MoS2 (space group No. 187), +3% biaxial strain in the (0001) plane, other dimensions held by r2SCAN+D3(BJ) -> strain energy Es 27.07 meV atom⁻¹, average in-plane stress (tensile positive) 7.642 GPa
In2Ga2BSb5 (space group No. 160) by TM (remark: doubtful: it includes the strain energy of another functional's geometry) -> enthalpy of formation 0.19 eV per atom
ZrMnGe (space group No. 139), +1.5% uniaxial strain along [001] by DFT (PBEsol) -> V/N 16.0 A^3/atom
Ba2MnS4 (space group No. 69) by BEEF-vdW (remark: not the ground state; doubtful: it includes the strain energy of another functional's geometry) -> enthalpy of formation -1.50 eV per atom